DFT results

Crystal & Space group & Method & Average volume per atom [Å³ per atom] \\
\hline
AuZn2Ga & P4/mmm & vdW-DF3-opt1 & 15.8 \\
Ta$_{3}$W$_{2}$Nb & Cmm2 & DFT (LDA) & 16.5 \\